Computed values

crystal & functional & result \\
\hline
Pt$_3$Cu/Ir(111) under −0.3% strain at 180 °C & our DFT code (PBE) & d-band centre -2.56 eV; lowest exchange energy with the second layer 0.23 eV; C-O stretch of atop CO 2068 cm⁻¹; CO coverage 0.50 ML \\
surface layer of Pd$_3$Au on the (111) face of iridium & VASP (RPBE) & d-band centre -2.02 eV; lowest exchange energy with the second layer 0.99 eV; height of OH above the scaling line 0.12 eV; overpotential of oxygen reduction 0.579 V; overpotential of hydrogen evolution 0.02 V \\
−2%-strained Ru/Re(0001) at 100 °C & VASP (RPBE) & d-band centre -1.39 eV; lowest exchange energy with the second layer 0.36 eV; CO adsorption energy -1.50 eV; CO coverage 0.50 ML \\
Au/Rh/Ir(111) surface strained by +2% & our DFT code (PBE) & d-band centre -3.58 eV; lowest exchange energy with the second layer 1.24 eV; height of OH above the scaling line 0.18 eV; overpotential of oxygen reduction 0.885 V \\
Pt/Rh/Ru(0001) surface strained by −0.4% & RPBE & d-band centre -2.45 eV; lowest exchange energy with the second layer 0.57 eV; height of OH above the scaling line 0.25 eV \\
Au3Pd/Re(0001) at +0.8% strain, 90 °C & VASP (RPBE) & d-band centre -3.54 eV; lowest exchange energy with the second layer 1.06 eV; M-CO stretch of atop CO 381 cm⁻¹; CO coverage 0.00 ML \\
Au$_3$Pd on Ir(111) at 150 °C & our DFT code (PBE) & d-band centre -3.63 eV; lowest exchange energy with the second layer 0.82 eV; CO adsorption energy -1.04 eV; M-CO stretch of atop CO 413 cm⁻¹; CO coverage 0.18 ML \\
Pt overlayer on Pd/Ir(111) (−1.6% applied strain, 110 °C) & VASP (RPBE) & d-band centre -2.18 eV; lowest exchange energy with the second layer 0.06 eV; M-CO stretch of atop CO 473 cm⁻¹; desorption temperature 309 K; CO coverage 0.25 ML \\
Pt/Re/Ru(0001), 220 °C & our DFT code (PBE) & d-band centre -3.02 eV; lowest exchange energy with the second layer 1.09 eV; CO adsorption energy -1.16 eV; M-CO stretch of atop CO 443 cm⁻¹; C-O stretch of atop CO 2062 cm⁻¹ \\
slab of gold on palladium (111) subjected to −1 percent strain & VASP (RPBE) & d-band centre -3.10 eV; lowest exchange energy with the second layer 0.19 eV; overpotential of oxygen reduction 0.896 V; dissolution potential 1.61 V \\
slab of platinum on palladium (111) subjected to −1.5 percent strain & RPBE & d-band centre -2.08 eV; lowest exchange energy with the second layer -0.01 eV; height of OH above the scaling line 0.26 eV \\
Os$_3$Ge on Os(0001) at 285 °C & RPBE & d-band centre -1.63 eV; lowest exchange energy with the second layer 1.94 eV; CO adsorption energy -1.67 eV \\
Pt/Ir/Ru(0001) at −2% strain, 150 °C & our DFT code (PBE) & d-band centre -2.72 eV; lowest exchange energy with the second layer 0.54 eV; CO adsorption energy -1.16 eV; M-CO stretch of atop CO 516 cm⁻¹ \\
Pt$_3$Ga/Re/Ru(0001) heterostructure subjected to −0.2% strain at T = 190 °C & VASP (RPBE) & d-band centre -2.77 eV; lowest exchange energy with the second layer 1.62 eV; CO adsorption energy -0.821 eV; M-CO stretch of atop CO 435 cm⁻¹; C-O stretch of atop CO 2068 cm⁻¹ \\
Cu/Ir(111) at +2% strain, 0 °C & RPBE & d-band centre -2.09 eV; lowest exchange energy with the second layer 0.91 eV \\
Pd(111) surface under +2% strain at 180 °C & RPBE & d-band centre -1.66 eV; lowest exchange energy with the second layer 0.00 eV \\
Pt(111) surface under −2% strain at 180 °C & RPBE & d-band centre -2.21 eV; lowest exchange energy with the second layer 0.00 eV \\
Pd$_3$Ru overlayer on Ru-covered Ir(111) (strain +2%) & our DFT code (PBE) & d-band centre -2.43 eV; lowest exchange energy with the second layer 0.88 eV; height of OH above the scaling line -0.28 eV; overpotential of oxygen reduction 1.62 V \\
Ir(111) surface & our DFT code (PBE) & d-band centre -2.40 eV; lowest exchange energy with the second layer 0.00 eV; height of OH above the scaling line 0.05 eV; overpotential of oxygen reduction 1.11 V; overpotential of hydrogen evolution 0.36 V \\
ruthenium (0001) surface covered with copper and topped with rhodium & our DFT code (PBE) & d-band centre -1.53 eV; lowest exchange energy with the second layer -0.61 eV; overpotential of oxygen reduction 1.26 V; overpotential of hydrogen evolution 0.54 V; dissolution potential 0.667 V \\
Pd3Au/Ru(0001) & our DFT code (PBE) & d-band centre -2.32 eV; lowest exchange energy with the second layer 1.39 eV; height of OH above the scaling line -0.03 eV; overpotential of oxygen reduction 0.770 V; overpotential of hydrogen evolution 0.15 V \\
Pt3Co/Pd(111) at −1% strain & our DFT code (PBE) & d-band centre -2.22 eV; lowest exchange energy with the second layer -0.49 eV; height of OH above the scaling line 0.22 eV; overpotential of oxygen reduction 0.955 V; overpotential of hydrogen evolution 0.42 V \\
Ir/Rh(111) at +1.4% strain, 100 °C & our DFT code (PBE) & d-band centre -2.22 eV; lowest exchange energy with the second layer -0.03 eV; CO adsorption energy -1.92 eV; M-CO stretch of atop CO 522 cm⁻¹; C-O stretch of atop CO 2045 cm⁻¹ \\
Rh$_3$Cu-covered ruthenium (0001) slab strained by −2% & VASP (RPBE) & d-band centre -1.79 eV; lowest exchange energy with the second layer 0.46 eV; height of OH above the scaling line -0.06 eV; overpotential of oxygen reduction 1.32 V \\
Rh3Ag/Rh(111) at +2% strain, 150 °C & VASP (RPBE) & d-band centre -1.54 eV; lowest exchange energy with the second layer 0.76 eV; CO adsorption energy -1.73 eV; C-O stretch of atop CO 2018 cm⁻¹ \\
Pd$_3$Cu overlayer on Rh-covered Ir(111) (strain +2%) & VASP (RPBE) & d-band centre -1.78 eV \\
Pt$_3$Ag/Rh/Ir(111) heterostructure subjected to +2% strain at T = 150 °C & RPBE & d-band centre -2.22 eV; lowest exchange energy with the second layer 0.57 eV \\
Pt/Pd/Rh(111) at −1% strain & VASP (RPBE) & d-band centre -2.18 eV; lowest exchange energy with the second layer 0.05 eV; height of OH above the scaling line 0.22 eV; overpotential of oxygen reduction 0.397 V; overpotential of hydrogen evolution 0.08 V \\
Au on Pt(111) & VASP (RPBE) & d-band centre -3.12 eV; lowest exchange energy with the second layer 0.18 eV; height of OH above the scaling line 0.14 eV; overpotential of oxygen reduction 0.858 V \\
Pd$_3$Au/Ag/Pd(111) heterostructure subjected to −1% strain at T = 50 °C & VASP (RPBE) & d-band centre -1.46 eV; lowest exchange energy with the second layer 0.08 eV; CO adsorption energy -1.44 eV; CO coverage 0.28 ML \\
Ag$_3$Pd/Ag(111) under −1% strain at 200 °C & our DFT code (PBE) & d-band centre -3.89 eV; lowest exchange energy with the second layer -0.29 eV; M-CO stretch of atop CO 419 cm⁻¹; CO coverage 0.19 ML \\
Au$_3$Pd on Re/Pt(111) at a temperature of 0 °C & VASP (RPBE) & d-band centre -3.75 eV; lowest exchange energy with the second layer 0.14 eV; CO adsorption energy -0.789 eV; M-CO stretch of atop CO 379 cm⁻¹; CO coverage 0.25 ML \\